{"formula": "Ge", "sg": "Fd-3m", "case": "ordered alloy with Zn on 1 of 16 Ge sites, neutral Ge15Zn cell of symmetry F-43m, in tension along [111], other stresses relaxed", "xc": "DFT-r2SCAN", "shortest Ge-Ge distance (among the unstrained crystal's neighbours, at the highest stress) [Å]": 2.48, "longest Ge-Ge distance (among the unstrained crystal's neighbours, at the highest stress) [Å]": 2.94, "shortest Ge-Zn distance (among the unstrained crystal's neighbours, at the highest stress) [Å]": 2.62, "longest Ge-Zn distance (among the unstrained crystal's neighbours, at the highest stress) [Å]": 2.62}